GGA-PBEsol gives a (100)-oriented film of TaCo$_{2}$Ni (about 9 Å thick, with Cu for the outermost Co) an avg. NN distance r$_{NN}$ of 2.465 Å, a thickness excluding van der Waals radii of 7.418 Å and a separation between a replacement atom and the closest atom in the rest of the thin film of 2.509 Å.
GGA-PBEsol gives the Mg$_{3}$ZnIn(100) surface [C2/m, #12] (10.0 Å film) an avg. NN distance r$_{NN}$ of 2.784 Å, a film thickness (nucleus to nucleus) of 9.060 Å and a minimum interatomic distance of 2.503 Å.
r²SCAN predicts that the Y$_{3}$AuZn$_{2}$(110) surface [P4/mmm, #123] (10.0 Å film) has an avg. NN distance r$_{NN}$ of 2.986 Å, a film thickness (nucleus to nucleus) of 7.628 Å and a minimum interatomic distance of 2.965 Å.
r²SCAN gives the BaPt$_{2}$Ga$_{2}$(100) surface [P4/nmm, #129] (6.7 Å film) an avg. NN distance r$_{NN}$ of 2.663 Å, a film thickness (nucleus to nucleus) of 4.827 Å and a minimum interatomic distance of 2.474 Å.
r²SCAN predicts that the PdAuIn$_{2}$(110) surface [Fm-3m, #225] (7.0 Å film) has an avg. NN distance r$_{NN}$ of 2.858 Å, a film thickness (nucleus to nucleus) of 5.049 Å and a minimum interatomic distance of 2.786 Å.
GGA-PBEsol gives a (100) film of Mg2LaZn2 (about 9 Å thick (on the ordered crystal's own axes), with Y for the outermost La) an avg. NN distance r$_{NN}$ of 2.702 Å, a thickness excluding van der Waals radii of 6.434 Å and a separation between a replacement atom and the closest atom in the rest of the thin film of 2.958 Å.
r²SCAN gives the (10-10) surface of Ti3MoAl2 [P-3m1] (7.7 Å film) an avg. NN distance r$_{NN}$ of 2.662 Å, a film thickness (nucleus to nucleus) of 6.355 Å and a minimum interatomic distance of 2.623 Å.
r²SCAN gives the (100) surface of rutile CrO2 [P42/mnm] (6.6 Å film) an avg. NN distance r$_{NN}$ of 1.838 Å, a film thickness (nucleus to nucleus) of 6.187 Å and a minimum interatomic distance of 1.794 Å.
r²SCAN gives the BaMg$_{3}$La$_{2}$(101) surface [P4/mmm, #123] (11.4 Å film) an avg. NN distance r$_{NN}$ of 3.397 Å, a film thickness (nucleus to nucleus) of 10.00 Å and a minimum interatomic distance of 3.194 Å.
r²SCAN predicts that the (100) surface of Zr5FePt2 [Pbam] (3.6 Å film) has an avg. NN distance r$_{NN}$ of 2.536 Å, a film thickness (nucleus to nucleus) of 2.334 Å and a minimum interatomic distance of 2.326 Å.
r²SCAN predicts that the NbCuAl(110) surface [I4mm, #107] (4.1 Å film) has an avg. NN distance r$_{NN}$ of 2.529 Å, a film thickness (nucleus to nucleus) of 2.230 Å and a minimum interatomic distance of 2.452 Å.
r²SCAN predicts that the (0 1 0) facet of Sr2HfBiO6 [P21/c, No. 14] (6.0 Å film) has an avg. NN distance r$_{NN}$ of 2.103 Å, a film thickness (nucleus to nucleus) of 5.009 Å and a minimum interatomic distance of 1.933 Å.
GGA-PBEsol gives the CaRuCoAs$_{2}$(100) surface [I-4m2, #119] (5.9 Å film) an avg. NN distance r$_{NN}$ of 2.457 Å, a film thickness (nucleus to nucleus) of 4.200 Å and a minimum interatomic distance of 2.253 Å.
r²SCAN gives the (001) surface of Ni3Si4 [C2/m] (9.0 Å film) an avg. NN distance r$_{NN}$ of 2.261 Å, a film thickness (nucleus to nucleus) of 7.351 Å and a minimum interatomic distance of 2.203 Å.
r²SCAN predicts that the CaC$_{6}$(10-10) surface [R-3m, #166] (6.2 Å film) has an avg. NN distance r$_{NN}$ of 1.558 Å, a film thickness (nucleus to nucleus) of 6.386 Å and a minimum interatomic distance of 1.289 Å.
r²SCAN gives the ordered LaCuGe$_{0.5}$Sn$_{0.5}$(11-20) surface [P-6m2, #187] (4.4 Å film) an avg. NN distance r$_{NN}$ of 2.633 Å, a film thickness (nucleus to nucleus) of 2.777 Å and a minimum interatomic distance of 2.399 Å.
r²SCAN gives the (111) surface of Sc2Rh6B [Fm-3m] (9.1 Å film) an avg. NN distance r$_{NN}$ of 2.205 Å, a film thickness (nucleus to nucleus) of 6.850 Å and a minimum interatomic distance of 2.030 Å.
r²SCAN predicts that the (110) surface of Ti2NbCo [P4/mmm] (6.4 Å film) has an avg. NN distance r$_{NN}$ of 2.539 Å, a film thickness (nucleus to nucleus) of 4.327 Å and a minimum interatomic distance of 2.362 Å.
GGA-PBEsol gives the CaCo$_{2}$As$_{2}$(101) surface [I4/mmm, #139] (11.0 Å film) an avg. NN distance r$_{NN}$ of 2.387 Å, a film thickness (nucleus to nucleus) of 10.21 Å and a minimum interatomic distance of 2.197 Å.
r²SCAN gives the Sc$_{4}$RhAu$_{2}$Ag(11-20) surface [R-3m, #166] (11.8 Å film) an avg. NN distance r$_{NN}$ of 2.762 Å, a film thickness (nucleus to nucleus) of 9.638 Å and a minimum interatomic distance of 2.616 Å.
r²SCAN predicts that the (100) surface of La2Sc2BiSb [I4mm] (4.5 Å film) has an avg. NN distance r$_{NN}$ of 3.107 Å, a film thickness (nucleus to nucleus) of 2.447 Å and a minimum interatomic distance of 2.989 Å.
HSE gives the ordered In$_{0.25}$Al$_{0.75}$As$_{0.5}$Sb$_{0.5}$(11-20) surface [P3m1, #156] (10.6 Å film) an avg. NN distance r$_{NN}$ of 2.549 Å, a film thickness (nucleus to nucleus) of 9.788 Å and a minimum interatomic distance of 2.388 Å.
GGA-PBEsol predicts that a (010)-oriented film of AgInTiS$_{3}$ (about 8 Å thick (on the ordered crystal's own axes), with Li for the outermost In) has an avg. NN distance r$_{NN}$ of 2.367 Å, a thickness excluding van der Waals radii of 4.153 Å and a separation between a replacement atom and the closest atom in the rest of the thin film of 2.330 Å.
r²SCAN gives Sn2Pb2HgSe5 [Cm] (remark: doubtful: the cells may differ in a second way, such as a distortion that only some of them made, so their differences needn't come from the stated change) an avg. NN distance r$_{NN}$ of 2.873 Å, an a-axis length of 14.23 Å, a lattice angle β of the conventional cell of 117.1 ° and an average nearest-neighbor distance around Sn (CN = 6) of 3.024 Å.